r²SCAN+rVV10 gives monoclinic Cu2As2Se5 [C2/m, #12] a wavelength at the reflectance minimum of 490 nm and a reflectivity at the dip wavelength of 27 %.
DFT (r2SCAN) gives tetragonal Sc3CoNi2 [P4/mmm, #123] a wavelength at the reflectance minimum of 560 nm and a reflectivity at the dip wavelength of 38 %.
DFT (r2SCAN) predicts that orthorhombic RhCuZnGa [Pmmm, #47] has a wavelength at the reflectance minimum of 520 nm and a reflectivity at the dip wavelength of 35 %.
DFT (r2SCAN) predicts that cubic TiVFe2 [Fm-3m, #225] has a wavelength at the reflectance minimum of 440 nm and a reflectivity at the dip wavelength of 46 %.